Simulation summary

reaction Ru(cymene)(chd)* → Ru(cyclo[CH2CHCHCHCHCH])(cymene)* + H* on Ru(10-15), chd: 1,3-cyclohexadiene, cymene: p-cymene by rev-vdW-DF2 (remark: this method missed its lab check; an adsorbate's ring lies on the surface, and has nearly left its metal) => intrinsic activation energy of the surface step, from the adsorbed reactant 0.08 eV
H2 adsorbed on Si-terminated Mo3Si(110) precovered with 14.8 O per nm², 1.35 nm² cell by r2SCAN+rVV10//rev-vdW-DF2 (remark: the same calculation in rev-vdW-DF2 missed its lab check on clean surfaces; the surface itself rearranges; the layer rearranges into a lower form than its reference) => binding energy to the surface (negative if bound) -0.06 eV
tetragonal (P42/nmc) ZrO2 with La on 3.12% of the cation sites and H on 1.56% of the anion sites, stress-free, one quasi-random Zr31LaO63H cell by DFT-HSE06 (remark: not checked against measurements) => pseudocubic short-axis length 5.093 Å, length of the middle pseudocubic axis 5.093 Å, long-axis lattice parameter of the pseudocubic cell 5.221 Å
a-In–Ga–Zn–O with cation ratio In:Ga:Zn = 10:1:1, O atom (neighbours Ga at 1.83 Å (which has 4 O), In at 2.10 Å (5 O), In at 2.19 Å (6 O)), defect-free, quenched sample 7, 1 eV broadening, energy scale calibrated to ZnO's measured peak by r2SCAN with a full core hole (remark: such values missed their lab check; a learned potential made the glass) => O K-edge absorption threshold (taken at a cross-section of 0.25 Mb) 531.80 eV, normalized first moment of the O K-edge XAS spectrum over 528–548 eV 538.01 eV, E_peak (O K-edge XAS, peak 1 of 2) 534.7 eV, photon energy of O K-edge absorption peak 2 of 2 537.6 eV
vitreous GeSe, reaction Ge-Ge + H2O → Ge-OH + H-Ge of one molecule with one Ge-Ge bond, at one 2.59 Å bond picked for a low transition state and for a low product, with the attacked Ge bonded to 2 Se and 1 Ge, and the leaving Ge to 3 Se and 1 Ge at angles of 107°, 116° and 122° to the bond by PBE0-D3(BJ) on r2SCAN+rVV10 geometries (remark: not checked against measurements; a learned potential made the glass) => ΔE(free molecule + empty glass → pre-reaction complex) -0.03 eV
decomposition of surface-bound Si2H6 to surface-bound SiH3SiH2 and H on Si-terminated CoSi2(111) bearing a Cp precoverage of 2.7 per nm², 1.49 nm² cell by harmonic transition-state theory on optB88-vdW//rev-vdW-DF2 (remark: the same calculation in rev-vdW-DF2 missed its lab check on clean surfaces' barriers; the barrier may be far too high, as the path may not begin at the reactant's lowest pose; the layer rearranges into a higher form than its reference, and a lower one may exist; the search may have missed a lower arrangement of the layer; DFT didn't follow the whole path) => log10 k_fwd (s⁻¹) at 200 °C 8.4, log10 k_fwd (s⁻¹) at 300 °C 9.0, log10 k_fwd (s⁻¹) at 400 °C 9.4, log10 of the reactive sticking probability at 300 °C, assuming no blocking by the layer -2.2
F⁻-assisted reaction SiF3-OSiH3 + H2O (aq, Si-O cleavage, SiO2 cluster model), 3 further explicit waters, etchant at 1 mol/L, an alternative to the lowest path found, associative path by DLPNO-CCSD(T)/CBS//B3LYP-D4 plus ωB97M-V/SMD solvation (remark: this method missed its lab check; rough, as a constrained structure stands in for a saddle) => overall free-energy barrier ΔG‡ (25 °C, largest climb from the reactants or any earlier minimum) 43.2 kJ/mol
the reaction RhCl3* → RhCl2* + Cl* on Al/Rh-terminated RhAl(110) precovered with 5.9 Cl per nm², 1.01 nm² cell by optB88-vdW//rev-vdW-DF2 (remark: the same calculation in rev-vdW-DF2 missed its lab check on clean surfaces' barriers; an adsorbed state may be short-lived; the saddle has no imaginary mode on a rigid slab) => intrinsic activation energy of the surface step, from the adsorbed reactant 0.06 eV
bare Ir(111) surface, ordered monolayer of the phosphonic acid C18H39O3P (R-PO(OH)2 → RPO3* + H2, R = octadecyl), 3.93 molecules per nm², 1 per cell by rev-vdW-DF2 (remark: this kind of calculation missed its lab check; such changes were mostly too negative) => ΔΦ -1.73 eV
reaction TiBr4* + H* → TiBr3* + HBr* on Al-terminated γ-TiAl(110) precovered with 8.8 H per nm², 1.37 nm² cell by RPBE//rev-vdW-DF2 (remark: the layer rearranges into a higher form than its reference, and a lower one may exist; the path's real top is probably higher; only an estimate, as no saddle converged; the clean surface's value is doubtful) => coverage-induced shift of the transition-state energy from its clean-surface value, both relative to the gas phase 0.60 eV
amorphous GeS2, one CO2 molecule, at one cell's bottleneck, centred 1.87 Å from the nearest atom of the undisturbed glass, closest contact O to S 2.87 Å by r2SCAN+rVV10 (remark: not checked against measurements; a learned potential made the glass) => percolation barrier for permeation through the glass, measured from the free gas 0.41 eV, permeation-barrier zero-point correction ΔE_ZPE 0.02 eV
subsurface N interstitial in Nb(110), 1.6 N atoms/nm², most stable site up to 2.15 Å deep by r2SCAN+rVV10 on rescaled rev-vdW-DF2 geometries (remark: the same calculation in rev-vdW-DF2 missed its lab check on pure metals) => solution energy of nitrogen with respect to gaseous NH3 less 3/2 H2 (exothermic negative) -1.60 eV, energy relative to adsorbed N 0.41 eV
single oxygen vacancy near the interface between (100)-oriented orthorhombic Hf0.5Zr0.5O2 and the amorphous Al2O3 beneath it, 3.3 Å into the orthorhombic Hf0.5Zr0.5O2 from interface 1, at a site bonded to 1 Hf + 2 Zr by TASK (remark: one site in one model; shallow levels aren't counted) => stable charge state with the Fermi level at the VBM of orthorhombic Hf0.5Zr0.5O2 2 e, preferred charge state with EF at the bottom of the conduction band of orthorhombic Hf0.5Zr0.5O2 -2 e
GaP:Be (F-43m, N_Be = 3.9×10²⁰ cm⁻³, 1.56% of Ga sites), periodic array of neutral dopants, at the undoped r2SCAN lattice, no spin-orbit coupling by TASK on r2SCAN geometries (remark: the same calculation in HSE06 missed its lab check) => calculated band gap change of the undoped host at the same hole concentration in a jellium background 0.012 eV, Drude effective mass of the pure host with as many valence-band holes on a homogeneous negative background 0.424 mₑ, unscreened free-carrier plasma energy of the dopant-free host under p-type jellium doping to the same carrier concentration 1.12 eV
monolayer SnSSe on monolayer HfSe2, Se-Sn-S from the bottom, in AbC BcA stacking, sites lettered from the bottom, anions in capitals, strained to a common lattice by rev-vdW-DF2 with spin-orbit coupling (remark: not checked against measurements) => energy of the valence band top at the Gamma point measured from the vacuum level above -5.934 eV, wavefunction weight on layer 1 from the bottom at the valence band edge Ev 98 %, wavefunction weight on layer 2 from the bottom at the valence band edge Ev 2 %, M-point conduction-band minimum (CBM) measured from the upper-surface vacuum level -5.751 eV, proportion of the conduction-band-edge state localised in layer 1 from the bottom 45 %, proportion of the conduction-band-edge state localised in layer 2 from the bottom 55 %
diffusion of the interstitial H along the coincidence interface of NiAl(110) with Ru(0001), matched at 8:15 surface cells, rotated by 30°, Ru strained by -0.2% and -2.2% by RPBE (remark: the same calculation in r2SCAN missed its lab check; an idealized interface) => diffusion barrier along [001] 0.44 eV, diffusion barrier along [1-10] 0.34 eV, migration barrier along the easiest direction, referenced to bulk -0.16 eV, migration barrier in the easiest direction minus the bulk's, plus the segregation energy -0.76 eV
acid hydrolysis of the Sn–N bond by aqueous H3O⁺ in the Sn(OH)3-NHSn(OH)3 cluster model of an oxidized tin nitride surface, 3 further explicit waters, etchant at 1 mol/L, hydrolysis by ωB97M-V/SMD//B3LYP-D4 (remark: this method missed its lab check; rough, as its top isn't a saddle; the metal has fewer neighbors than in many solids, so may react far more easily than its film; the metal may hold too few waters; ωB97M-V's barriers on metals are below measured ones; forms with a further bridge, which can be much lower, were left out) => gas-phase electronic component of the free-energy barrier at 25 °C 44.0 kJ/mol, solvation contribution to the Gibbs free energy of activation (implicit solvent, 25 °C) 24.5 kJ/mol, ΔZPE‡ at 25 °C -4.0 kJ/mol, thermal enthalpy contribution to ΔG‡ at 25 °C -2.6 kJ/mol, entropic contribution (−TΔS‡) to the Gibbs free energy of activation at 25 °C 5.0 kJ/mol
baddeleyite (zirconium oxide), Sc–Nb defect pair (Sc_Zr–Nb_Zr), charge -1, spin 1/2, about C1 symmetry, nucleus: Zr with 7 O at 2.06 to 2.27 Å, 3.32 Å from the atom with the most spin by DFT-HSE06 (remark: not checked against measurements) => CQ(⁹¹Zr) -22.1 MHz, EFG asymmetry parameter η 0.22
α-cristobalite SiO2(101) slab with 4.9 single Si–OH groups per square nanometer of surface, reaction O-AlMe(OH)* + H2O → O-Al(OH)2* + CH4 (co-reactant's ligand exchange; following O-H* + AlMe3 → O-AlMe2* + CH4 and then O-AlMe2* + H2O → O-AlMe(OH)* + CH4; the grafted Al is bonded to one O and one OH of the surface), 1.63 nm² cell by r2SCAN+rVV10 (remark: this method missed its lab check on barriers) => activation energy from the adsorbed state 1.32 eV, energy of the transition state with respect to the infinitely separated reactants 0.21 eV, activation barrier for the reverse reaction, starting from the adsorbed products 1.77 eV
bixbyite indium sesquioxide, Ga–C defect pair (Ga_In–C_O), charge +3, spin 1/2, on the In site with 6 O at a mean 2.19 Å, about C1 symmetry, nucleus: In with 5 O at 2.09 to 2.31 Å, 3.4 Å from the atom with the most spin by PBEsol on HSE06 geometries (remark: probably depends on the cell's size) => quadrupolar coupling constant CQ of ¹¹⁵In 218 MHz, N↑ − N↓ in the atom's Voronoi cell 0.011 electrons
bare Cu(110) surface, ordered monolayer of the carboxylic acid C19H38O2 (R-COOH → RCOO* + ½ H2, R = octadecyl) by BEEF-vdW on rev-vdW-DF2 geometries (remark: not checked against measurements; a thicker slab binds a little more weakly; a small difference, which magnifies errors) => ΔE per added molecule (3.72 → 4.46 molecules/nm², ΔE < 0 favorable) -1.9 eV, ΔE per added molecule (4.46 → 5.58 molecules/nm², ΔE < 0 favorable) -0.3 eV
a-In–Ga–Zn–O with cation ratio In:Ga:Zn = 1:4:1, O atom (bonded to 2 In and 1 Ga at 1.85 to 2.19 Å), defect-free, quenched sample 6 by HSE06 on r2SCAN geometries (remark: such values missed their lab check; a learned potential made the glass) => ¹⁷O C_Q 5.23 MHz
lone Pd ad-atom directly on GaAs(110), with no layer in between by rev-vdW-DF2 (remark: the same calculation in r2SCAN+rVV10 missed its lab check on barriers; it lies within the top layers, so is no ordinary adatom; the saddle lies beneath the surface) => second-lowest directional hopping barrier for surface diffusion 1.021 eV
PtAl2 in Fm-3m, fluorite-type structure, under a constant hydrostatic pressure of 4 GPa, in tension along [100], other stresses relaxed, stress and strain counted from the hydrostatic state by DFT-r2SCAN (remark: past the first instability in r2SCAN) => lateral strain in the [010] direction at 40% elongation -11.4 %, lateral strain in the [010] direction at 42.5% elongation -11.7 %, lateral strain in the [010] direction at 45% elongation -12.0 %, lateral strain in the [010] direction at 47.5% elongation -12.4 %, lateral strain in the [010] direction at 50% elongation -12.7 %, lateral strain in the [010] direction at 52.5% elongation -13.0 %